Within PBEsol, gamma-silicon nitride (Fd-3m) is found to have a total-energy difference E − E_I-43d of -5.73 meV atom⁻¹.